Calculated properties

Compound  Symmetry  System  experiment  Method  Remark  Result
Mg3TaAu4  P4/mmm, tetragonal  in the Mg3HfAu4 lattice  -  DFT-PBEsol  -  density of states within about 0.2 eV of the Fermi level 0.451 states/eV per atom; shear modulus (Hill average) 36.68 GPa; Young's modulus (Hill average) 97.42 GPa; elastic constant C11 113.8 GPa; elastic constant C12 81.82 GPa; elastic constant C13 84.62 GPa
Fe5Ge2  C2/m, monoclinic  nonmagnetic calculation  -  MS-PBEl  -  density of states within about 0.2 eV of the Fermi level 1.036 states/eV per atom
TiZr2C2  Immm, orthorhombic  under biaxial strain of +1% in the (001) plane  -  DFT (r2SCAN)  -  density of states within about 0.2 eV of the Fermi level 0.502 states/eV per atom; energy relative to the unstrained cell 3.729 meV/atom; mean in-plane stress, positive in tension 4.077 GPa
Zn2In2GaGe  P1  -1.6% biaxial strain in the (001) plane  -  DFT (r2SCAN)  -  density of states within about 0.2 eV of the Fermi level 0.317 states/eV per atom; energy relative to the unstrained cell 3.937 meV/atom; mean in-plane stress, positive in tension -1.988 GPa
Cr4Zn2CN  P-3m1  -  -  MVS  -  density of states within about 0.2 eV of the Fermi level 0.806 states/eV per atom
CaAuP  I-4m2  -  -  hybrid DFT (HSE06)  -  density of states within about 0.2 eV of the Fermi level 0.151 states/eV per atom; shear modulus (Hill average) 28.88 GPa; Young's modulus (Hill average) 77.23 GPa; elastic constant C11 125.7 GPa; elastic constant C12 42.47 GPa; elastic constant C13 55.21 GPa
tantalum disulfide  R-3m, rhombohedral  under uniaxial strain of +2.4% in the [11-20] direction  -  vdW-DF  -  density of states within about 0.2 eV of the Fermi level 0.565 states/eV per atom
Sr2PtNiO6  R-3  -  -  DFT (LDA)  -  density of states within about 0.2 eV of the Fermi level 0.605 states/eV per atom
PtPdHgIn  Pmmm, orthorhombic  -  -  vdW-DF-cx  -  density of states within about 0.2 eV of the Fermi level 0.434 states/eV per atom; mean Fermi velocity 6.850 10⁵ m/s
AgSnGe2Te4  P2/m  -  -  WC  -  density of states within about 0.2 eV of the Fermi level 0.451 states/eV per atom
La2Pt3Pd4  Fmmm, orthorhombic  -  -  DFT-PBEsol  -  density of states within about 0.2 eV of the Fermi level 0.492 states/eV per atom
carbon diselenide  P-3m1, trigonal  -  -  rVV10  -  density of states within about 0.2 eV of the Fermi level 0.687 states/eV per atom; mean Fermi velocity 5.275 10⁵ m/s; energy relative to the Cmce structure 726.4 meV/atom
manganese distannide  I4/mcm, tetragonal  under biaxial strain of +1.2% in the (110) plane  unstrained MnSn2 (I4/mcm): ordered moment 2.33 μB (for Mn)  optB88-vdW  -  density of states within about 0.2 eV of the Fermi level 0.747 states/eV per atom; spin polarisation near the Fermi level -22.80 %; largest spin moment on one atom 2.805 μB
Ta3WB3  R3m, rhombohedral  in the Ta3WC3 lattice  -  DFT-PBEsol  -  density of states within about 0.2 eV of the Fermi level 0.408 states/eV per atom
UAsS  I4/mmm, tetragonal  -  -  DFT (r2SCAN)  -  density of states within about 0.2 eV of the Fermi level 0.754 states/eV per atom; spin polarisation near the Fermi level 78.63 %; shear modulus (Hill average) 57.97 GPa; Young's modulus (Hill average) 142.6 GPa; elastic constant C11 167.7 GPa; elastic constant C12 65.50 GPa
BePb3S4  P-43m, cubic  -  -  TPSS  -  density of states within about 0.2 eV of the Fermi level 0.050 states/eV per atom
Ti4SnC2Se  P-6m2, hexagonal  at 20 GPa  -  rev-vdW-DF2  -  density of states within about 0.2 eV of the Fermi level 0.391 states/eV per atom
PbSi3C2Ge2  Cm, monoclinic  at 1.5 GPa  -  DFT-PBEsol  -  density of states within about 0.2 eV of the Fermi level 0.265 states/eV per atom
Au4Si  I4/m, tetragonal  -  -  DFT-PBEsol  -  density of states within about 0.2 eV of the Fermi level 0.296 states/eV per atom
Ni3AgCuGa3  Pmm2, orthorhombic  under biaxial strain of -0.75% in the (100) plane  -  DFT (r2SCAN)  -  density of states within about 0.2 eV of the Fermi level 0.459 states/eV per atom; energy relative to the unstrained cell 0.879 meV/atom; mean in-plane stress, positive in tension -1.495 GPa
TlFeSe2  C2/m, monoclinic  under uniaxial strain of -3% in the [010] direction  -  hybrid DFT (HSE06)  not the ground state; doubtful: this method may have relaxed the cell to another structure than the given one  density of states within about 0.2 eV of the Fermi level 0.177 states/eV per atom
PtPd3Ni4  I4/mmm, tetragonal  -  -  DFT (LDA)  -  density of states within about 0.2 eV of the Fermi level 1.631 states/eV per atom; spin polarisation near the Fermi level -63.70 %; largest spin moment on one atom 0.750 μB
AgAu3Ge  C2/c, monoclinic  -  -  hybrid DFT (HSE06)  -  density of states within about 0.2 eV of the Fermi level 0.243 states/eV per atom
B2 PdIn  -  -  -  DFT (LDA)  -  density of states within about 0.2 eV of the Fermi level 0.382 states/eV per atom; mean Fermi velocity 9.235 10⁵ m/s